Simulation summary

crystal  space group  case  functional  remark  substitution energy [eV]
tetragonal SrCuSi₃  I4mm, no. 107  In(Si) center (5-fold site), 1 in every 27 substituted  r2SCAN+D3(BJ)-ATM  -  0.41
beta-GaSe  -  Rh(Se) center, 1 in every 16 substituted  DFT-LDA  doubtful: it includes the strain energy of another functional's geometry  2.66
In2Ga3Sb5  F222  Hg substituting for Ga (site 2 of 2), 1 in 9  r2SCAN meta-GGA  -  0.95
orthorhombic AgC₂N₃  Pnma, no. 62  As(C) center (site 2 of 2), 1 in every 16 substituted  PBEsol+D3(BJ)  doubtful: it includes the strain energy of another functional's geometry  2.08
trigonal Ti₂W₃C₂N₃  P3m1, no. 156  S(C) center (next to 6 W), 1 in every 8 substituted  MACE-MPA-0 (machine-learned potential)  -  1.01
hexagonal MgRu₆As₄  P6̄m2, no. 187  Au(Ru) center (4-fold site), 1 in every 18 substituted  r2SCAN meta-GGA  -  0.73
D022 NbPd₃  I4/mmm, no. 139  Y(Nb) center, 1 in every 9 substituted  r2SCAN meta-GGA  -  -1.48
tetragonal La₂MoO₅  I4/m, no. 87  Sb(Mo) center, 1 in every 4 substituted  vdW-DF-cx  doubtful: it includes the strain energy of another functional's geometry  2.83
RbKNaSb  F-43m  Bi substituting for Sb, 1 in 8  DFT-LDA  doubtful: it includes the strain energy of another functional's geometry  0.11
orthorhombic Y₃Si₄  Cmcm, no. 63  Ge(Si) center (next to 2 Si), 1 in every 16 substituted  OFR2  doubtful: it includes the strain energy of another functional's geometry  -0.11
triclinic LaAu₁₀Ag₂  P1̄, no. 2  Cd(Au) center (site 5 of 6), 1 in every 20 substituted  DFT (PBEsol)  -  -0.34
tetragonal Rh₂CoAl₄  P4/mmm, no. 123  Ag(Rh) center (site 1 of 2), 1 in every 8 substituted  r2SCAN meta-GGA  -  2.80
cinnabar-type HgSe  P3221  Sn substituting for Se, 1 in 12  r2SCAN+D3(BJ)  -  1.60
orthorhombic Sc₅Fe₂Cu  Fmmm, no. 69  Li(Cu) center, 1 in every 4 substituted  PET-OMat-S (machine-learned potential)  -  1.01
monoclinic ScIn₃S₆  P2₁/m, no. 11  Sn(Sc) center, 1 in every 4 substituted  optPBE-vdW  doubtful: it includes the strain energy of another functional's geometry  4.15
tetragonal MgTaPd₆  P4/mmm, no. 123  In(Mg) center, 1 in every 4 substituted  HSE06 hybrid DFT  -  -0.13
CdAs2  I4122  Bi substituting for Cd, 1 in 8  BLYP  doubtful: it includes the strain energy of another functional's geometry  1.05
trigonal Mg₂Cd₃ZnS₆  P3m1, no. 156  Ag(Cd) center (site 1 of 3), 1 in every 12 substituted  r2SCAN+rVV10  -  2.29
tetragonal Sc₃ZrPd₁₂  P4/mmm, no. 123  Ti(Sc) center (site 2 of 2), 1 in every 6 substituted  BEEF-vdW  doubtful: it includes the strain energy of another functional's geometry  0.86
alpha-PbO₂  Pbcn, no. 60  Sc(Pb) center, 1 in every 8 substituted  HSE06 hybrid DFT  doubtful: it includes the strain energy of another functional's geometry  -5.58
tetragonal Sc₆ZrSe₈  I4/mmm, no. 139  Te(Se) center (6-fold site), 1 in every 16 substituted  r2SCAN meta-GGA  -  1.44
MoAs2  C2/m  Se substituting for Mo, 1 in 12  DFT-LDA  doubtful: it includes the strain energy of another functional's geometry  3.46
tetragonal ordered Rb₀.₅K₀.₅Br₀.₅I₀.₅  P4/mmm, no. 123  S(I) center, 1 in every 8 substituted  DFT-LDA  doubtful: it includes the strain energy of another functional's geometry  3.00
Pt4SSe7  P3m1  Sb substituting for Pt (site 4 of 4), 1 in 12  r2SCAN+D3(BJ)  -  0.95
tetragonal CaSi₃  I4/mmm, no. 139  Bi(Si) center (site 2 of 2), 1 in every 48 substituted  PET-OMat-S (machine-learned potential)  -  0.91
monoclinic Sr₂ZnIn₂  C2/m, no. 12  Li(Zn) center, 1 in every 6 substituted  HSE06 hybrid DFT  doubtful: it includes the strain energy of another functional's geometry  0.22
orthorhombic ordered HfTa₀.₅Nb₀.₅Ge  Immm, no. 71  Ti(Hf) center, 1 in every 10 substituted  r2SCAN meta-GGA  -  0.43
rhombohedral MoNiAl₁₀  R3̄, no. 148  Rh(Ni) center, 1 in every 4 substituted  DFT (PBEsol)  -  -1.43
Fe2P2O7  C2/m  Si substituting for P, 1 in 6  optB86b-vdW  doubtful: it includes the strain energy of another functional's geometry  -1.96
orthorhombic Ba₂SiO₄  Pnma, no. 62  Ge(Si) center, 1 in every 4 substituted  vdW-DF-cx  doubtful: it includes the strain energy of another functional's geometry  3.87
Li2Tl  Cmcm  Cd substituting for Tl, 1 in 12  MS-PBEl  doubtful: it includes the strain energy of another functional's geometry  0.19
rhombohedral Sc₈As₃PSe₄  R3̄m, no. 166  B(Se) center (site 1 of 2), 1 in every 8 substituted  PET-OMAD-S (machine-learned potential)  -  3.66